{"compound": "non-crystalline In–Ga–Zn oxide with [In]:[Ga]:[Zn] = 3:1:1", "system": "O atom (bonded to 2 In and 2 Ga at 1.93 to 2.30 Å), melt-quench model no. 3, without defects", "method": "HSE06 on r2SCAN geometries", "remark": "such values missed their lab check; a learned potential made the glass", "electric quadrupole coupling constant C_Q of the O-17 nucleus [MHz]": -2.15}
{"compound": "amorphous In-Ga-Zn oxide (In:Ga:Zn = 1:3:6)", "system": "O atom (bonded to 2 In and 1 Zn; 3.52 Å from the defect) at interstitial H (charge -1; as H on metal; nearest metals Ga at 1.6 Å, Zn at 2.1 Å, In at 2.7 Å, Zn at 3.2 Å and Ga at 3.3 Å)", "method": "HSE06 on r2SCAN geometries", "remark": "such values missed their lab check; a learned potential made the glass; usually not the lowest form at this charge; includes a lasting rearrangement of the glass", "electric quadrupole coupling constant C_Q of the O-17 nucleus [MHz]": 5.47}
{"compound": "non-crystalline In–Ga–Zn oxide with [In]:[Ga]:[Zn] = 2:1:1", "system": "O atom (bonded to 2 In and 1 Ga; 3.19 Å from the defect) at an O vacancy (charge +2; the missing O was bonded to 2 In, 1 Ga and 1 Zn; nearest metals Zn at 2.2 Å, Ga at 2.4 Å, In at 2.4 Å, In at 2.6 Å and Zn at 3.5 Å)", "method": "HSE06 on r2SCAN geometries", "remark": "such values missed their lab check; a learned potential made the glass", "electric quadrupole coupling constant C_Q of the O-17 nucleus [MHz]": 5.45}
{"compound": "non-crystalline In–Ga–Zn oxide with [In]:[Ga]:[Zn] = 10:1:1", "system": "O atom (bonded to 3 In at 2.09 to 2.14 Å), melt-quench model no. 3, without defects", "method": "HSE06 on r2SCAN geometries", "remark": "such values missed their lab check; a learned potential made the glass", "electric quadrupole coupling constant C_Q of the O-17 nucleus [MHz]": 5.09}
{"compound": "low-density non-crystalline InGaZnO4 (mass density 5.24 g/cm³)", "system": "O atom (of a hydroxyl; neighbours Ga at 2.00 Å (which has 5 O), In at 2.16 Å (5 O); H at 0.974 Å; 0.97 Å from the defect) at interstitial H (charge -1; as a hydroxyl; nearest metals Ga at 2.5 Å, Ga at 2.7 Å, In at 2.7 Å, Ga at 3.3 Å and Zn at 3.3 Å)", "method": "HSE06 on r2SCAN geometries", "remark": "such values missed their lab check; a learned potential made the glass; metals trap two of the electrons, and in HSE06 such forms are almost never as stable as charge +1; includes a lasting rearrangement of the glass", "electric quadrupole coupling constant C_Q of the O-17 nucleus [MHz]": -6.04, "asymmetry parameter η of the electric field gradient tensor": 0.88}
{"compound": "amorphous Ga-Zn oxide (Ga:Zn = 1:1)", "system": "O atom (bonded to 1 Ga and 3 Zn; 3.06 Å from the defect) at an O vacancy holding one H (charge +1; as H on metal; the missing O was bonded to 2 Ga and 2 Zn; nearest metals Zn at 1.6 Å, Zn at 1.9 Å, Ga at 3.1 Å, Zn at 3.1 Å and Ga at 3.2 Å)", "method": "HSE06 on r2SCAN geometries", "remark": "such values missed their lab check; a learned potential made the glass; includes a lasting rearrangement of the glass; the sign means little, as η is near 1", "electric quadrupole coupling constant C_Q of the O-17 nucleus [MHz]": -2.01}
{"compound": "amorphous In-Ga-Zn oxide (In:Ga:Zn = 5:1:6)", "system": "O atom (bonded to 2 In and 1 Ga; 3.89 Å from the defect) at an O vacancy holding two H (charge +2; as one H on metal and a hydroxyl; the missing O was bonded to 1 In and 3 Zn; nearest metals Zn at 1.8 Å, In at 2.0 Å, Zn at 2.4 Å, Zn at 2.4 Å and In at 3.6 Å)", "method": "HSE06 on r2SCAN geometries", "remark": "such values missed their lab check; a learned potential made the glass; includes a lasting rearrangement of the glass", "electric quadrupole coupling constant C_Q of the O-17 nucleus [MHz]": 2.52}
{"compound": "non-crystalline In–Ga–Zn oxide with [In]:[Ga]:[Zn] = 1:3:2", "system": "O atom (bonded to 1 In, 1 Ga and 1 Zn at 1.82 to 2.16 Å), melt-quench model no. 3, without defects", "method": "r2SCAN with semicore states", "remark": "such values missed their lab check; a learned potential made the glass", "electric quadrupole coupling constant C_Q of the O-17 nucleus [MHz]": 4.86}
{"compound": "indium zinc oxide (amorphous, 2 In per 1 Zn)", "system": "O atom (bonded to 3 In and 1 Zn at 1.99 to 2.21 Å), melt-quench model no. 1, without defects", "method": "r2SCAN with semicore states", "remark": "such values missed their lab check; a learned potential made the glass", "electric quadrupole coupling constant C_Q of the O-17 nucleus [MHz]": 1.72}
{"compound": "indium gallium oxide (amorphous, 1 In per 5 Ga)", "system": "O atom (bonded to 1 In and 2 Ga; 3.54 Å from the defect) at interstitial H (charge +1; as a hydroxyl; nearest metals Ga at 2.4 Å, Ga at 2.5 Å, In at 2.7 Å, Ga at 2.8 Å and Ga at 3.0 Å)", "method": "r2SCAN", "remark": "such values missed their lab check; a learned potential made the glass", "electric quadrupole coupling constant C_Q of the O-17 nucleus [MHz]": -4.36, "asymmetry parameter η of the electric field gradient tensor": 0.77}
{"compound": "amorphous In-Ga-Zn oxide (In:Ga:Zn = 3:2:1)", "system": "O atom (bonded to 1 In, 1 Ga and 1 Zn; 3.24 Å from the defect) at an O vacancy (charge 0; the missing O was bonded to 3 In and 1 Ga; nearest metals Ga at 1.4 Å, In at 1.8 Å, In at 2.3 Å, In at 2.9 Å and Ga at 3.7 Å)", "method": "HSE06 on r2SCAN geometries", "remark": "such values missed their lab check; a learned potential made the glass; the structure isn't a minimum in HSE06", "electric quadrupole coupling constant C_Q of the O-17 nucleus [MHz]": 5.20}
{"compound": "non-crystalline In–Ga–Zn oxide with [In]:[Ga]:[Zn] = 1:1:2", "system": "O atom (bonded to 1 In and 2 Zn; 2.87 Å from the defect) at an O vacancy (charge 0; the missing O was bonded to 2 In and 2 Zn; nearest metals Zn at 1.7 Å, In at 1.8 Å, In at 2.5 Å, Zn at 2.6 Å and Zn at 3.5 Å)", "method": "LAK on r2SCAN geometries", "remark": "such values missed their lab check; a learned potential made the glass", "electric quadrupole coupling constant C_Q of the O-17 nucleus [MHz]": 4.40}
{"compound": "amorphous Ga-Zn oxide (Ga:Zn = 2:1)", "system": "O atom (bonded to 2 Ga and 1 Zn; 3.99 Å from the defect) at interstitial H (charge -1; as a hydroxyl; nearest metals Ga at 2.4 Å, Ga at 2.4 Å, Ga at 2.5 Å, Ga at 2.5 Å and Ga at 2.6 Å)", "method": "r2SCAN", "remark": "such values missed their lab check; a learned potential made the glass; metals trap two of the electrons, and in HSE06 such forms are almost never as stable as charge +1", "electric quadrupole coupling constant C_Q of the O-17 nucleus [MHz]": 5.01, "asymmetry parameter η of the electric field gradient tensor": 0.86}
{"compound": "non-crystalline In–Ga–Zn oxide with [In]:[Ga]:[Zn] = 1:4:1", "system": "O atom (bonded to 2 In and 2 Ga; 3.34 Å from the defect) at interstitial H (charge +1; as a hydroxyl; nearest metals Ga at 2.5 Å, Ga at 2.5 Å, Ga at 2.7 Å, Ga at 2.7 Å and Ga at 2.8 Å)", "method": "HSE06 on r2SCAN geometries", "remark": "such values missed their lab check; a learned potential made the glass; the sign means little, as η is near 1", "electric quadrupole coupling constant C_Q of the O-17 nucleus [MHz]": 2.11}
{"compound": "non-crystalline In–Ga–Zn oxide with [In]:[Ga]:[Zn] = 5:1:3", "system": "O atom (bonded to 1 In and 3 Zn; 2.95 Å from the defect) at interstitial H (charge +1; as a hydroxyl; nearest metals Zn at 2.6 Å, In at 2.8 Å, Zn at 2.8 Å, In at 2.9 Å and Ga at 3.0 Å)", "method": "r2SCAN", "remark": "such values missed their lab check; a learned potential made the glass; includes a lasting rearrangement of the glass", "electric quadrupole coupling constant C_Q of the O-17 nucleus [MHz]": 1.80, "asymmetry parameter η of the electric field gradient tensor": 0.83}
{"compound": "indium zinc oxide (amorphous, 1 In per 3 Zn)", "system": "O atom (bonded to 1 In and 3 Zn; to 1 In and 2 Zn without the defect; 2.52 Å from the defect) at interstitial H (charge -1; as H on metal; nearest metals Zn at 1.7 Å, Zn at 1.7 Å, Zn at 2.6 Å, In at 3.0 Å and Zn at 3.1 Å)", "method": "r2SCAN", "remark": "such values missed their lab check; a learned potential made the glass; usually not the lowest form at this charge; includes a lasting rearrangement of the glass", "electric quadrupole coupling constant C_Q of the O-17 nucleus [MHz]": -3.97, "asymmetry parameter η of the electric field gradient tensor": 0.61}
{"compound": "amorphous form of Ga2O3", "system": "O atom (bonded to 3 Ga; 3.63 Å from the defect) at an O vacancy (charge 0; the missing O was bonded to 3 Ga; nearest metals Ga at 1.7 Å, Ga at 1.9 Å, Ga at 3.1 Å, Ga at 3.2 Å and Ga at 3.7 Å)", "method": "r2SCAN", "remark": "such values missed their lab check; a learned potential made the glass; includes a lasting rearrangement of the glass", "electric quadrupole coupling constant C_Q of the O-17 nucleus [MHz]": 5.93, "asymmetry parameter η of the electric field gradient tensor": 0.37}
{"compound": "amorphous form of In2O3", "system": "O atom (of a hydroxyl; neighbours In at 2.21 Å (which has 5 O), In at 2.22 Å (5 O), In at 2.28 Å (5 O); H at 0.972 Å; 0.97 Å from the defect) at an O vacancy holding two H (charge +2; as one H on metal and a hydroxyl; the missing O was bonded to 4 In; nearest metals In at 2.1 Å, In at 2.5 Å, In at 2.8 Å, In at 2.9 Å and In at 3.5 Å)", "method": "HSE06 on r2SCAN geometries", "remark": "such values missed their lab check; a learned potential made the glass", "electric quadrupole coupling constant C_Q of the O-17 nucleus [MHz]": -5.87, "asymmetry parameter η of the electric field gradient tensor": 0.02}
{"compound": "indium zinc oxide (amorphous, 1 In per 2 Zn)", "system": "O atom (bonded to 4 Zn; 2.69 Å from the defect) at interstitial H (charge -1; as H on metal; nearest metals Zn at 1.6 Å, In at 1.9 Å, Zn at 2.7 Å, Zn at 2.8 Å and Zn at 2.8 Å)", "method": "LAK on r2SCAN geometries", "remark": "such values missed their lab check; a learned potential made the glass; the structure isn't a minimum in HSE06; usually not the lowest form at this charge", "electric quadrupole coupling constant C_Q of the O-17 nucleus [MHz]": 2.09}
{"compound": "amorphous In-Ga-Zn oxide (In:Ga:Zn = 2:1:3)", "system": "O atom (bonded to 1 In, 1 Ga and 2 Zn; 3.38 Å from the defect) at an O vacancy (charge 0; the missing O was bonded to 2 In and 1 Zn; nearest metals Zn at 1.7 Å, In at 1.9 Å, In at 2.1 Å, In at 3.3 Å and Zn at 3.5 Å)", "method": "LAK on r2SCAN geometries", "remark": "such values missed their lab check; a learned potential made the glass; it may ionize in a larger cell", "electric quadrupole coupling constant C_Q of the O-17 nucleus [MHz]": -1.51}
{"compound": "non-crystalline In–Ga–Zn oxide with [In]:[Ga]:[Zn] = 4:2:3", "system": "O atom (bonded to 2 In and 2 Zn; 3.31 Å from the defect) at an O vacancy (charge +2; the missing O was bonded to 2 In, 1 Ga and 1 Zn; nearest metals Zn at 2.0 Å, In at 2.3 Å, In at 2.4 Å, Ga at 2.5 Å and Ga at 2.7 Å)", "method": "LAK on r2SCAN geometries", "remark": "such values missed their lab check; a learned potential made the glass", "electric quadrupole coupling constant C_Q of the O-17 nucleus [MHz]": 3.46}